Computed values

Calculations on the reaction Ti(CH3)Cl3* → TiCl3* + CH3* on Si/Ti-terminated Ti5Si3(0001) with harmonic transition-state theory on RPBE//rev-vdW-DF2 (remark: the program warned about an electronic state; a stray imaginary mode, so a lower structure may lie near; it probably has a faster way to split) yield a log10 k_f(200 °C) in s⁻¹ of 7.6, a log10 k_f(300 °C) in s⁻¹ of 8.6, a log10 k_f(400 °C) in s⁻¹ of 9.3 and a log10 k_b (s⁻¹ per site, unit coverages) at 300 °C of -6.1.
Calculations on the recoil ejection of SiO from the surface of 2×1-reconstructed Si₀.₅Ge₀.₅(100) with one H on each dimer atom, modified by adding O at 6.5 per nm² (kick along the outward normal to the group SiO as a whole with ligands that it shared with its neighbours, which has 2 Si-Si, 1 Si-Ge and 1 O-Si bonds to the surface and whose Si lies 3.56 Å below the highest atom, 1.22 nm² cell at 0 K) with r²SCAN (remark: Bader's method divides the host's own bonds unreliably) yield a net atomic charge from Bader analysis of the Si atom about to be kicked of 0.92 e, a mean Bader charge ⟨q_Ge⟩ of its bonding partners before the recoil of 0.76 e and a mean Bader charge ⟨q_Si⟩ of its bonding partners before the recoil of 0.97 e.
Calculations on the intermediate in the aqueous cleavage of the Si-H bond of Si(SiH3)3-H (a cluster model of silicon) by F⁻ (1 further explicit water, etchant at 1 mol/L, associative path; at this point: adduct) with ωB97M-V/SMD//B3LYP-D4 yield a WBI of the Si–H bond to the leaving group of 0.90, an IAO-derived charge of the silicon center of 0.38 e, an IAO-derived partial atomic charge on the H being displaced of -0.15 e and a Si–F Wiberg index for the newly created bond of 0.28.
With PBE0-D3(BJ)//ωB97X-D3(BJ) (ωB97X-V for some structures), we obtain for the gas-phase reaction Ru(C6H6) + Si(OH)4 → RuH(OSi(OH)3)(C6H6) (second reactant: a molecular model of a silanol, in a model with no Si-H; surface modeled: silica) (remark: not checked against measurements; the new group bends back onto the metal, which a surface may not allow) a Δ_rH(298 K) of -174.2 kJ/mol.
With PW6B95-D3(BJ)//ωB97X-D3(BJ), we obtain for the protonolysis reaction MoO₂BrI(g) + HI(g) → MoO₂I₂(g) + HBr(g) (remark: the same calculation in ωB97M-V missed its lab check on activation energies) a ΔH‡ (298 K, singlet path, vs. separated reactants) of 49.6 kJ/mol.
With HISS, we obtain for oxygen vacancy near the interface of (11̄00)-oriented GaN with SiO₂ (0.7 Å into the amorphous SiO2 from interface 1, at a site bonded to 1 Ga + 1 Si, Fermi level at the VBM of GaN, against O2 molecules) (remark: one site in one model; not checked against measurements) a defect formation energy E_f for q = +2 of 2.19 eV, a defect formation energy E_f for q = +1 of 2.70 eV and a defect formation energy E_f for q = 0 of 4.31 eV.
With r²SCAN with HSE06 band edges, we obtain for an interstitial gold atom in tetragonal barium titanate (P4mm, No. 99) (remark: the perfect host is probably unstable at 0 K; a lower state may be missing; spin-orbit coupling matters here, and is left out; less sure for a partly filled d or f shell; the host's gap is unsure) a (+3/+1) defect level above the top of the valence band of 2.33 eV and a (+3/+1) defect level below the bottom of the conduction band of 0.98 eV.
Calculations on a Ga atom (bonded to 4 O; 3.60 Å from the defect) at an O vacancy holding one H (charge +1; as H on metal; the missing O was bonded to 2 Ga and 1 Zn; nearest metals Ga at 1.7 Å, Zn at 2.0 Å, Ga at 2.9 Å, Zn at 3.1 Å and Ga at 3.4 Å) in amorphous Ga-Zn oxide (Ga:Zn = 1:5) with r²SCAN (remark: such values missed their lab check; a learned potential made the glass) yield a quadrupole interaction constant C_Q of the ⁷¹Ga nucleus of -10.5 MHz and a η_Q of 0.73.
With optB88-vdW//rev-vdW-DF2, we obtain for the breakup of adsorbed SiOC(CF₃)(CHC(CF₃)(O)) into surface-bound hfac and one Si adatom on the iridium (100) surface (hfac: hexafluoroacetylacetonate) (remark: not checked against measurements) a ΔE_rxn (species adsorbed separately) of -0.52 eV.
With GGA-PBEsol, we obtain for monoclinic cobalt monogermanide (C2/m, No. 12) (remark: not checked against measurements) a ballistic conductance per unit area across the (001) plane of 0.442 ×10¹⁵ S/m², a ballistic conductance per unit area across the (100) plane of 0.375 ×10¹⁵ S/m², a ballistic conductance per unit area across the (010) plane of 0.961 ×10¹⁵ S/m², a ballistic conductance per unit area across the (110) plane of 0.925 ×10¹⁵ S/m², a ballistic conductance per unit area across the (101) plane of 0.424 ×10¹⁵ S/m² and a ballistic conductance per unit area across the (011) plane of 0.845 ×10¹⁵ S/m².
Calculations on tetragonal P42/nmc Hf₀.₇₅Zr₀.₂₅O₂ with Mg substituting 3.12% of the cation sites and charge-compensating vacancies on 1.56% of the O sites (stress-free, one quasi-random Hf23Zr8MgO63 cell) with HSE (remark: not checked against measurements) yield a pseudocubic short-axis length of 5.066 angstrom, a second-longest pseudocubic lattice parameter of 5.066 angstrom and a longest cell edge in the pseudocubic setting of 5.178 angstrom.
With PBEsol on HSE06 geometries, we obtain for a complex of zirconium-site tantalum and a missing oxygen atom in monoclinic zirconia (P2₁/c, No. 14) (charge 0, spin 1/2, on the O site with 4 Zr at a mean 2.21 Å, about C1 symmetry, nucleus: Zr with 6 O at 2.08 to 2.22 Å, 3.34 Å from the atom with the most spin) a spin density integrated over the atom's Voronoi cell of 0.064 electrons.